Y$_2$NbVO$_8$ (space group I-4) | PBEsol+U (remark: doubtful: it includes the strain energy of another functional's geometry) | ΔE$_{mix}$ vs. I41/a YNbO$_4$ and I41/a YVO$_4$ 5.662 meV atom⁻¹